DFT results

Formula & Space group & Functional & Density [g/cm^3] & Average distance from each atom to its closest neighbor [angstrom] \\
\hline
ordered Mg0.75Zn0.25O & Cmmm & PBEsol & 4.450 & 2.101 \\